Calculated properties

- Gd3O4 (0001) surface [No. 164]: r2SCAN valence band maximum below the vacuum level 4.11 eV
- sphene (CaTiSiO5) [No. 15], (100) facet: r2SCAN valence band maximum below the vacuum level 6.90 eV
- CdBeTe2 (102) surface [No. 122]: r2SCAN+rVV10 valence band maximum below the vacuum level 5.55 eV
- alpha-AgGaO2 [R-3m], (01-12) surface: r2SCAN valence band maximum below the vacuum level 5.49 eV
- Rb2AgVSe4 (021) surface [No. 70]: r2SCAN+rVV10 valence band maximum below the vacuum level 4.05 eV
- CdSb2O6 (0001) surface [No. 162]: r2SCAN valence band maximum below the vacuum level 7.30 eV
- Sn(PO4)F (11-2) surface [No. 15]: r2SCAN valence band maximum below the vacuum level 8.56 eV
- BiNiO(AsO4) [No. 2], (100) facet: r2SCAN valence band maximum below the vacuum level 5.41 eV
- DyIn3O6 (111) surface [No. 206]: r2SCAN (remark: 4f levels left out) valence band maximum below the vacuum level 6.20 eV
- AgAlO2 [P63/mmc], (10-10) surface: r2SCAN valence band maximum below the vacuum level 5.36 eV
- CuZnTeI [R3m], (11-20) surface: r2SCAN+rVV10 valence band maximum below the vacuum level 5.07 eV
- BaHfN2 (001) surface [No. 129]: PBEsol valence band maximum below the vacuum level 2.16 eV
- SrTa2O6 [Pnma], (201) surface: r2SCAN valence band maximum below the vacuum level 6.00 eV
- Ti2SnO6 (110) surface [No. 136]: r2SCAN valence band maximum below the vacuum level 7.86 eV
- HfRuTe (110) surface [No. 216]: r2SCAN valence band maximum below the vacuum level 3.84 eV
- Be2BPN4 (010) surface [No. 14]: r2SCAN valence band maximum below the vacuum level 6.40 eV